Computed values

[r²SCAN] GeO6Si2 (C222, No. 21), (001) in-plane biaxial strain of +1%: conduction-band effective mass = 0.54 m₀
[r2SCAN+D3(BJ)] LaCuTi2O6 (P4/mmm) (remark: doubtful): conduction-band effective mass = 0.66 m₀
[GGA-PBEsol] H4MgCdO4, sheet, +2% biaxial strain in its plane: conduction-band effective mass = 0.51 m₀
[GGA-PBEsol] Li4ScNbN4 (P2/m), on the lattice of Li4YNbN4: conduction-band effective mass = 0.64 m₀
[GGA-PBE] BiSbSe3, sheet: conduction-band effective mass = 0.12 m₀
[GGA-PBEsol] Sn3GeSi2N8 (Imm2): conduction-band effective mass = 0.19 m₀
[rSCAN] magnesium cadmium tin oxide MgCdSn2O6 (R3, No. 146), (0001) in-plane biaxial strain of +2%: conduction-band effective mass = 0.24 m₀
[GGA-PBEsol] InAlN2 (P3m1): conduction-band effective mass = 0.14 m₀
[r²SCAN] AlB2In3N6 (P31m, No. 157): conduction-band effective mass = 0.20 m₀
[PBE+D3(BJ)] ordered Hf0.5Ti0.5I4 (P2, No. 3) (remark: doubtful): conduction-band effective mass = 2.21 m₀
[GGA-PBE] spinel CdIn2O4 (Fd-3m): conduction-band effective mass = 0.16 m₀
[GGA-PBEsol] Ga2SeTe3Tl2 (Cmcm, No. 63) (remark: doubtful: the gap is so narrow that the bands may be inverted): conduction-band effective mass = 0.14 m₀
[GGA-PBEsol] ordered In0.6Ga0.4P (R3m, No. 160), (0001) in-plane biaxial strain of -3%: conduction-band effective mass = 0.08 m₀
[LDA] lithium aluminum diselenide (Pna21, No. 33): conduction-band effective mass = 0.24 m₀
[PBE+D3(BJ)] ordered InSe0.5S0.5 (P-6m2, No. 187): conduction-band effective mass = 0.10 m₀
[PBE+D3(BJ)] Hf2S4Se2Zr (P3m1, No. 156), (0001) in-plane biaxial strain of +0.5%: conduction-band effective mass = 0.54 m₀
[SCAN] intermetallic Ti4PdPt3Sn4 (P-43m, No. 215), under +4.5% shear between [110] and [001]: conduction-band effective mass = 1.49 m₀
[GGA-PBE] ScY3O6 (P-3m1): conduction-band effective mass = 0.50 m₀
[LAK] barium palladium oxide Ba4PdO6 (R-3c, No. 167), +2.4% equibiaxial strain in (10-10), other strain components zero (remark: doubtful): conduction-band effective mass = 2.43 m₀
[r²SCAN] cubic KCdF3 (Pm-3m): conduction-band effective mass = 0.47 m₀
[LAK] ordered Ge0.125Si0.875 (R3m, No. 160): conduction-band effective mass = 0.28 m₀
[GFN1-xTB (tight binding)] ordered Si2.5Ge0.5N4 (Cc, No. 9), (001) in-plane biaxial strain of +2%: conduction-band effective mass = 1.06 m₀
[GLLB-SC] GaAl2N2P (P21), +3% uniaxial strain along [100]: conduction-band effective mass = 0.27 m₀
[mBJ] Zn5SSe3Te (Imm2), +3% biaxial strain in the (001) plane: conduction-band effective mass = 0.20 m₀
[r²SCAN] B2GaInN4 (Pm, No. 6): conduction-band effective mass = 0.28 m₀
[r²SCAN] AgAlAs2P2 (C2, No. 5): conduction-band effective mass = 0.25 m₀
[GGA-PBE] bismuth iron aluminum oxide Bi2FeAlO6 (R3, No. 146), (11-20) in-plane biaxial strain of +1.6% (remark: doubtful): conduction-band effective mass = 7.46 m₀
[GGA-PBEsol] SrAl2ZrO6 (R32), at 4 GPa (remark: doubtful): conduction-band effective mass = 1.39 m₀
[PBEsol+U] ordered Mg0.6Zn0.4O (I4/mmm, No. 139): conduction-band effective mass = 0.28 m₀
[r2SCAN+D3(BJ)] red mercury(II) iodide: conduction-band effective mass = 0.21 m₀ [observed: HgI2 (phase not stated): electron mass 0.36 m_e (in the basal plane, polaron mass, at 5 K or lower, cyclotron resonance)]
[LDA] wurtzite MgSe (P63mc), +3.6% shear strain between [0001] and [11-20]: conduction-band effective mass = 0.18 m₀
[RPBE] PbNb2O6 (R3): conduction-band effective mass = 4.20 m₀